Computed values

With HSE06, we obtain for the Na_Al defect in wurtzite AlN (P6₃mc, No. 186) (ground-state structure at each charge state q) (remark: not checked against measurements) a relaxation volume (charge 0) of 9.8 Å³, a slope of the formation energy with tensile biaxial strain in the (001) plane (charge 0) of -194 meV/%, a slope of the formation energy with tensile strain under uniaxial stress along [100] (charge 0, minimum over orientations) of -70 meV/% and a slope of the formation energy with tensile strain under uniaxial stress along [100] (charge 0, maximum over orientations) of -68 meV/%. With r2SCAN+rVV10, we obtain for layered hexagonal (held flat) GaN with Zn on 25% of the cation sites and Hf on 25% of the cation sites (stress-free, one quasi-random Ga24Zn12Hf12N48 cell) (remark: not checked against measurements) a lattice constant a of 3.445 Å and a lattice constant c of 4.642 Å. With harmonic transition-state theory on rev-vdW-DF2, we obtain for the reaction Ta(NH3)F4* → Ta(NH2)F4* + H* on N-terminated ε-TaN(10-11) (remark: this method missed its lab check on barriers) a log10 of the forward rate constant in s⁻¹ (200 °C) of 1.3, a log10 of the forward rate constant in s⁻¹ (300 °C) of 3.1, a log10 of the forward rate constant in s⁻¹ (400 °C) of 4.5 and a log10 of the backward rate constant in s⁻¹ (300 °C, per site at unit coverages) of -6.4. Calculations on the reaction H2(g) + Br* → H* + HBr(g) (exchange with a surface group; the two bonds swap partners) at a surface Si atom on Br-covered Si(111) (1.15 nm² cell) with HSE06-D3(BJ)//r2SCAN+rVV10 with a ωB97M-V cluster correction (remark: not checked against measurements; a higher saddle may lie on the way) yield an activation barrier (from the adsorbed state) of 1.68 eV, a transition-state energy (relative to the separated reactants) of 2.46 eV, a reverse barrier (from the adsorbed products) of 1.98 eV and an overall barrier (largest rise from any state to a later one, desorption included) of 2.46 eV. With rev-vdW-DF2, we obtain for solid GeBr4 (molecular crystal, space group P21/c, 4 formula units per primitive cell) (remark: this method missed its lab check on differences between like compounds; this functional's sublimation energies depend on the pseudopotentials) a static sublimation energy (no vibrations) of 64.0 kJ/mol, a sublimation enthalpy at 298 K of 59.0 kJ/mol, an energy to separate the crystal into unrelaxed molecules of 64.1 kJ/mol and an energy change of a free molecule on relaxing from its shape in the crystal of -0.1 kJ/mol. Calculations on interstitial O in a-InGaZnO₄ at a reduced density of 5.53 g/cm³ (site relaxing to an O–O peroxide dimer in the 0 charge state, with neighbors Ga at 1.91 Å and Zn at 2.02 Å on one end, Zn at 1.90 Å and In at 2.20 Å on the other) with HSE06 (relaxed in HSE06) (remark: a learned potential made the glass; not checked against measurements, and a related check on crystals missed; the RPA puts such levels lower in energy; one site in one model) yield a transition level below conduction band (0/-2) of 1.25 eV. Calculations on the band of the O-H stretch of OH bonded to two Zr (6 modes per cell) on hydroxylated monoclinic ZrO2(-111), with 4.5 bridging OH per nm² (1.3 nm² cell) with PBEsol yield a mean length of the stretching bonds of 0.975 Å. With optB88-vdW//rev-vdW-DF2, we obtain for MoO₂I(ads) on Si-terminated MoSi₂(112), tetragonal phase (remark: the same calculation in rev-vdW-DF2 missed its lab check; the surface itself rearranges) an adsorption energy (negative if bound) of -5.00 eV and a formation energy (against Mo(s), HI(g), H2O(g) and H2(g)) of -3.56 eV. Calculations on the reaction HF(g) → HF(surface, split or whole) on HF-modified hydroxylated α-cristobalite SiO₂(101), starting from 4.9 single silanols per nm² and adsorbing 1.2 HF per nm² (1.63 nm² surface cell) with RPBE//r2SCAN+rVV10 (remark: not checked against measurements) yield a mean reaction energy (from zero up to this coverage) of -0.80 eV and a mean reaction energy (from 0.6 per nm² up to this coverage) of -0.80 eV. Calculations on aqueous-phase rupture of the Si–O linkage by HF in hafnium silicate modeled as the cluster Si(OH)₃-OHf(OH)₃ (plus 3 explicit H2O, etchant conc. 1 M, proceeding associatively) with r2SCAN-D4/SMD//B3LYP-D4 (remark: this method missed its lab check; the change with temperature is unreliable; the metal has fewer neighbors than in many solids, so may react far more easily than its film; the metal may hold too few waters; forms with a further bridge, which can be much lower, were left out) yield a log10 of the Eyring rate per bond in s⁻¹ (80 °C, 1 mol/L of etchant) of 4.6. With r2SCAN+rVV10//rev-vdW-DF2, we obtain for H atom transfer from adsorbed C₂H₅ to the Al-terminated θ-CuAl₂(001) surface, leaving C₂H₄* (remark: the same calculation in rev-vdW-DF2 missed its lab check) an activation barrier from the adsorbed reactant of 1.38 eV. Calculations on the gas-phase dissociative ionization e⁻ + BH2(iPr) → BH(iPr) + H⁺ + 2 e⁻ with r2SCAN-D4//ωB97X-D3(BJ) (remark: not checked against measurements) yield a thermochemical threshold energy at 0 K of 17.84 eV.